DFT results

NiAl (Pm-3m), Cr on Ni's site
functional: DFT-PBEsol
local magnetic moment of the Cr defect atom along the cell's: 2.10 μB

orthorhombic PtSi (#62), (102)-oriented surface, outer planes as cut: Si/Pt/Si2/Pt at depths of 0.0/0.1/0.4/0.7 Å, axes: 5.7 × 3.6 × 6.0 Å
functional: r2SCAN+rVV10//rev-vdW-DF2
remark: not checked against measurements
surface energy (at mid-range chemical potentials): 1.9 J/m2

β-Si3N4(0001) with 6.0 OH and 6.0 NH per nm², carrying the product of O-H* + MoO2(acac)2 → O-MoO2(acac)* + Hacac, reaction MoO2(acac)* + H2 → MoHO2* + Hacac, 1.50 nm² cell
functional: r2SCAN+rVV10
remark: the slab has a lower form
Bader charge of the reacting Mo atom at the transition state: 2.65 e

V_O in low-density a-InGaZnO4 (5.24 g/cm³)
functional: DD-PBE0
remark: a learned potential made the glass; not checked against measurements; in r2SCAN it would probably ionise first at most sites; a larger cell would probably lower r2SCAN's barrier at most sites
standard deviation over sites of the lowest single-hop barrier (charge 0, the vacancy moves): 0.67 eV

rock-salt AlN co-doped with 12.5 at.% Mg and 12.5 at.% Ti (cation basis), stress-free, Al36Mg6Ti6N48 SQS supercell, one configuration
functional: r2SCAN+rVV10
volume per cation site: 17.20 Å³

Ir_i in amorphous NbN, geometry-optimized from the largest cavities, site average
functional: PBEsol on r2SCAN geometries
remark: not checked against measurements; a learned potential made the glass; the glass settled further at some sites
solution energy (against bulk Ir): 0.57 eV

CuAu-ordered GaAlAs2, Ti atom occupying an Al lattice site, alloy with ordered site occupancies
functional: DD-RSH-CAM
remark: this method missed its lab check
highest stable charge: 1 e
lowest stable charge: -1 e

amorphous ternary oxide containing indium and gallium in a mole ratio of 1 to 2, O atom (bonded to 3 In; to 3 In and 1 Ga without the defect; 3.22 Å from the defect) at interstitial H (charge -1; as a hydroxyl; nearest metals Ga at 2.5 Å, In at 2.6 Å, Ga at 2.7 Å, In at 2.7 Å and In at 3.5 Å)
functional: DFT-r2SCAN
remark: not checked against measurements; a learned potential made the glass; metals trap two of the electrons, and in HSE06 such forms are almost never as stable as charge +1; includes a lasting rearrangement of the glass; without the cell's charged background, about 0.2 eV higher per unit of positive charge; with the core hole its sign may differ
initial-state O 1s binding-energy shift (relative to its element's mean in the defect-free film): -0.24 eV
initial-state O 1s binding-energy shift (relative to the same atom without the defect): -0.42 eV